First-principles data

[r2SCAN] O at the (10-11)[1-210] symmetric tilt grain boundary in hcp Ru, most stable interstitial site, one solute atom per 0.66 nm² (remark: this method missed its lab check): E_seg vs. interstitial solute in bulk Ru (E_seg < 0: segregation favored) = -0.85 eV